crystal; symmetry; system; functional; remark; result
rock-salt BiY; -; neutral interstitial H, periodic cell with 32 atoms; PBEsol; -; density of states within about 0.4 eV of the Fermi level 0.192 states/eV per atom
1T'-TaTe2; C2/m; (010) surface, 5.4 Å film; PBEsol; doubtful; density of states within about 0.4 eV of the Fermi level 0.515 states/eV per atom
In3AsSb2; P3m1; neutral In-on-As antisite, 24-atom cell; PBEsol; -; density of states within about 0.4 eV of the Fermi level 0.241 states/eV per atom
ScSn3; P63/mmc, No. 194; neutral interstitial C, periodic cell with 24 atoms; PBEsol; -; density of states within about 0.4 eV of the Fermi level 0.551 states/eV per atom
Pt4Ag; P-1; -; r2SCAN; doubtful; density of states within about 0.4 eV of the Fermi level 1.095 states/eV per atom
Cu3Zn; P-6m2, No. 187; neutral Cu-site vacancy (next to 9 Cu and 3 Zn), periodic cell with 36 atoms; PBE; -; density of states within about 0.4 eV of the Fermi level 0.308 states/eV per atom
L12 Au3Pt; Pm-3m, No. 221; Zn dopant on a Pt site, 1 in every 8 substituted; LDA; -; density of states within about 0.4 eV of the Fermi level 0.343 states/eV per atom
LaPt5; P6/mmm, No. 191; Sr dopant on a La site, 1 in every 6 substituted; r2SCAN; -; density of states within about 0.4 eV of the Fermi level 0.591 states/eV per atom
delafossite PdCoO2; R-3m; N substituting for O, 1 in 14; r2SCAN; doubtful; density of states within about 0.4 eV of the Fermi level 0.253 states/eV per atom
ThCr2Si2-type As2LaPd2; -; Cu dopant on a Pd site, 1 in every 10 substituted; r2SCAN; -; density of states within about 0.4 eV of the Fermi level 0.314 states/eV per atom
GeSn; P3m1, No. 156; -; PBE; -; density of states within about 0.4 eV of the Fermi level 0.147 states/eV per atom
Al2Y; Fd-3m, No. 227; neutral Al-site vacancy, periodic cell with 24 atoms; WC; -; density of states within about 0.4 eV of the Fermi level 0.628 states/eV per atom
Au7Cs4Sn2; R-3m, No. 166; Bi dopant on a Sn site, 1 in every 4 substituted; PBEsol; -; density of states within about 0.4 eV of the Fermi level 0.296 states/eV per atom
α-OSn; P4/nmm, No. 129; Cu dopant on a Sn site, -0.75% biaxial strain in the (001) plane, 1/16 doping; vdW-DF-C09; -; "density of states within about 0.4 eV of the Fermi level 0.139 states/eV per atom; net spin moment of the cell 0.000 μB; largest spin moment on one atom 0.000 μB"
Nb4P4Se3S; C2; -; r2SCAN; -; density of states within about 0.4 eV of the Fermi level 0.446 states/eV per atom
Th3Y; Pm-3m, No. 221; Hf dopant on a Th site, 1 in every 24 substituted; r2SCAN; -; density of states within about 0.4 eV of the Fermi level 1.489 states/eV per atom
CGe2Si; P3m1, No. 156; Al dopant on a Ge site (3-fold site), 1 in every 18 substituted; PBEsol; -; density of states within about 0.4 eV of the Fermi level 0.153 states/eV per atom
A15 Mo3Si; Pm-3n; -; PBEsol; -; density of states within about 0.4 eV of the Fermi level 0.505 states/eV per atom
TaW; Cmmm, No. 65; -; LAK; -; density of states within about 0.4 eV of the Fermi level 0.710 states/eV per atom
WTiSi2; P-6m2; Mo substituting for W, 1 in 9; PBE; -; density of states within about 0.4 eV of the Fermi level 0.516 states/eV per atom
Al2CuS4; -; Sn dopant on an Al site (4-fold site) in a sheet, 1 in every 8 substituted; rSCAN; -; density of states within about 0.4 eV of the Fermi level 0.345 states/eV per atom
CuIn5O8; F-43m, No. 216; neutral In-site vacancy (4-fold site), periodic cell with 28 atoms; RPBE; doubtful; density of states within about 0.4 eV of the Fermi level 0.525 states/eV per atom
L12 NbRu3; -; neutral interstitial O, periodic cell with 32 atoms; PBE; -; density of states within about 0.4 eV of the Fermi level 0.990 states/eV per atom
O4TaW; Pmmm, No. 47; -; PBEsol; -; density of states within about 0.4 eV of the Fermi level 0.415 states/eV per atom